DFT results

compound; functional; remark; result
Fm-3m SnTe(110)/F-43m AlAs(110) interface; r²SCAN+rVV10; -; "work of interfacial separation 0.46 J/m^2; smallest cross-interface atomic separation 2.64 Å; interface dipole Δ -0.45 eV"
Pmn21 Cu2ZnSiS4(010)/C2/c Nb2O5(001) interface; r²SCAN+rVV10; -; "work of interfacial separation 0.52 J/m^2; smallest cross-interface atomic separation 2.00 Å; interface dipole Δ -0.16 eV"
TiN(001) on ZrO2(110) (polar orthorhombic hafnia structure); r²SCAN+rVV10; this method failed a lab check: a work of adhesion's change between two substrates; "work of separation (WoS) 1.49 J/m^2; work of adhesion Wad (at most 2γ_metal) 1.49 J/m^2; angle of contact 100 degrees"
P4/mbm Nb3Si2(110)/Pm-3m Ca3BiN(110) interface; r²SCAN+rVV10; this method failed a lab check: work of separation; work of interfacial separation 1.81 J/m^2